Computed values

## K<sub>3</sub>Pb<sub>2</sub>NpS<sub>6</sub> in C2/m, monoclinic
r2SCAN+rVV10 results
average QTAIM charge of K: 0.81 e
average QTAIM charge of Pb: 1.07 e
average QTAIM charge of Np: 2.05 e
average QTAIM charge of S: -1.10 e